First-principles data

Pd<sub>13</sub>Sn<sub>2</sub> (space group P-1, #2), neutral missing tin atom, 30-atom host supercell, Pd-rich regime | HSE06 (remark: doubtful: it includes the strain energy of another functional's geometry) | E<sub>form</sub> 1.4 eV
HfCu<sub>4</sub>Zn (space group F-43m, #216), neutral missing hafnium atom, 24-site supercell, all Δμ = 0 relative to the elemental phases | r2SCAN+SOC (remark: doubtful: it includes the strain energy of another functional's geometry) | E<sub>form</sub> 2.6 eV
In<sub>4</sub>Al<sub>2</sub>As<sub>5</sub>Sb (space group P3m1, #156), neutral indium antisite on the arsenic site (site 1 of 5), 36-site supercell, all Δμ = 0 relative to the elemental phases | r²SCAN | E<sub>form</sub> 2.7 eV
Mg2InN (space group R-3m), neutral Mg-on-In antisite, 28-atom cell, from the pure elements | HSE06 (remark: doubtful: it includes the strain energy of another functional's geometry) | E<sub>form</sub> 0.2 eV
NbCu<sub>2</sub> (space group P6<sub>3</sub>/mmc, #194), neutral copper antisite on the niobium site, 36-atom host supercell, Cu-rich regime | r2SCAN+SOC (remark: doubtful: it includes the strain energy of another functional's geometry) | E<sub>form</sub> 0.2 eV
Ca<sub>3</sub>LaY<sub>3</sub>Te<sub>8</sub> (space group R-3m, #166), neutral tellurium antisite on the calcium site, 30-site supercell, all Δμ = 0 relative to the elemental phases | LDA (remark: doubtful: the cell, or its vacuum, may be too small for this result) | E<sub>form</sub> 3.5 eV
Rb<sub>2</sub>MgFeH<sub>6</sub> (space group P-3m1, #164), neutral iron interstitial, 60-site supercell, all Δμ = 0 relative to the elemental phases | SCAN+rVV10 (remark: doubtful: it includes the strain energy of another functional's geometry) | E<sub>form</sub> 3.7 eV
La<sub>2</sub>InSi<sub>2</sub> (space group P4/mbm, #127), neutral missing silicon atom, 30-site supercell, all Δμ = 0 relative to the elemental phases | AM05 (remark: doubtful: it includes the strain energy of another functional's geometry) | E<sub>form</sub> 1.5 eV
Ta<sub>2</sub>WMoSe<sub>8</sub> (space group P1, #1), neutral missing tantalum atom (site 1 of 2), 24-site supercell, all Δμ = 0 relative to the elemental phases | HSE06 (remark: doubtful: it includes the strain energy of another functional's geometry) | E<sub>form</sub> 5.2 eV
MgCd2S3 (space group Cm), neutral S vacancy (site 3 of 6), 36-atom cell, from the pure elements | PET-OMat-S (machine-learned potential) | E<sub>form</sub> 2.8 eV
Hf<sub>2</sub>Pd<sub>9</sub>Sn (space group P4/mmm, #123), neutral missing hafnium atom, 24-site supercell, all Δμ = 0 relative to the elemental phases | PET-OMAD-S (machine-learned potential) | E<sub>form</sub> 4.9 eV
CdZn<sub>3</sub>Te<sub>4</sub> (space group P1, #1), neutral missing zinc atom (site 1 of 3), 32-site supercell, all Δμ = 0 relative to the elemental phases | PBEsol | E<sub>form</sub> 2.3 eV
Ni<sub>3</sub>InSnSe<sub>2</sub> (space group R-3m, #166), neutral missing tin atom, 28-site supercell, all Δμ = 0 relative to the elemental phases | PET-OMat-S (machine-learned potential) | E<sub>form</sub> 1.3 eV
β-LiSn (space group I41/amd), neutral Sn vacancy (site 2 of 2), 24-atom cell, Li-rich | HSE06 (remark: doubtful: it includes the strain energy of another functional's geometry) | E<sub>form</sub> 0.1 eV
Nb<sub>4</sub>GeSe<sub>8</sub> (space group P-1, #2), neutral missing niobium atom (site 1 of 2), 26-site supercell, all Δμ = 0 relative to the elemental phases | SevenNet-l3i5 (machine-learned potential) (remark: doubtful: it includes the strain energy of another functional's geometry) | E<sub>form</sub> 3.8 eV
TaSn<sub>3</sub>S<sub>6</sub>Se<sub>2</sub>, neutral missing tin atom (next to 6 S) in a sheet, 36-site supercell, all Δμ = 0 relative to the elemental phases | r²SCAN | E<sub>form</sub> 3.1 eV
Zn4Se3Te (space group I-42m), neutral Te interstitial, 32-atom cell, from the pure elements | HSE06 (remark: doubtful: it includes the strain energy of another functional's geometry) | E<sub>form</sub> 3.1 eV
CaThI6 (space group R-3), neutral Ca interstitial, 32-atom cell, from the pure elements | SCAN (remark: doubtful: it includes the strain energy of another functional's geometry) | E<sub>form</sub> -0.5 eV
In<sub>6</sub>Ga<sub>2</sub>TeSe<sub>7</sub>, neutral gallium antisite on the selenium site (site 4 of 7) in a sheet, 32-site supercell, all Δμ = 0 relative to the elemental phases | AM05 (remark: doubtful: it includes the strain energy of another functional's geometry) | E<sub>form</sub> 3.1 eV
Sc<sub>3</sub>Ni<sub>8</sub>In (space group R3m, #160), neutral missing nickel atom (site 1 of 4), 36-site supercell, all Δμ = 0 relative to the elemental phases | PET-OMat-S (machine-learned potential) | E<sub>form</sub> 1.5 eV
Pt<sub>5</sub>PbSi (space group P4/mmm, #123), neutral platinum antisite on the silicon site, 28-site supercell, all Δμ = 0 relative to the elemental phases | LDA (remark: doubtful: it includes the strain energy of another functional's geometry) | E<sub>form</sub> 4.0 eV
YCuSi (space group P6<sub>3</sub>/mmc, #194), neutral yttrium interstitial, 24-site supercell, all Δμ = 0 relative to the elemental phases | r2SCAN-L (remark: doubtful: it includes the strain energy of another functional's geometry) | E<sub>form</sub> 3.6 eV
LaPt<sub>4</sub>Zn (space group F-43m, #216), neutral nitrogen interstitial defect, 24-site supercell, all Δμ = 0 relative to the elemental phases | optB88-vdW (remark: doubtful: it includes the strain energy of another functional's geometry) | E<sub>form</sub> 1.9 eV
MnCo<sub>2</sub>Sn (space group P4/mmm, #123), neutral cobalt antisite on the tin site, 32-site supercell, all Δμ = 0 relative to the elemental phases | mBEEF (remark: doubtful: it includes the strain energy of another functional's geometry) | E<sub>form</sub> 0.2 eV